Calculated properties

We ran r2SCAN on a dilute Rb impurity in Nb₄N₅ in I4/m, tetragonal and found that its heat of solution of Rb on Nb's site is 5.32 eV, its heat of solution of Rb on Nb's site at saturation is 6.42 eV, its change of volume by one atom of Rb on Nb's site is 16.0 Å³ and its binding energy of Rb on Nb's site with a vacancy is 1.18 eV.